a-Al-Hf-O-N (cation ratio Al:Hf = 70:30, N/(N+O) = 0.32)
functional: r2SCAN with HSE06's shift
remark: a learned potential made the glass
calculated Tauc optical gap: 4.20 eV
refractive index at a wavelength of 633 nm: 2.017

a-Hf-Si-O (cation ratio Hf:Si = 87:13)
functional: r2SCAN with HSE06's shift
remark: a learned potential made the glass
calculated Tauc optical gap: 5.59 eV
refractive index at a wavelength of 633 nm: 2.036